## Al₃BP₄ (Amm2)
PET-MAD-S 1.6 (machine-learned potential) results
volume: 18 Å³ per atom

## PbS₂ (I4/mcm)
MACE-MPA-0 (machine-learned potential) results
volume: 24 Å³ per atom